{"formula": "ordered Ga0.875Al0.125As", "sg": "F-43m, no. 216", "case": "F replacing As, ordered alloy, 16e Wyckoff site, mixed Al1Ga3 coordination shell, average bond length 2.45 Å", "xc": "r²SCAN", "Q_Bader(F), q = +2 [e]": -0.92, "Q_Bader(F), q = 0 [e]": -0.94}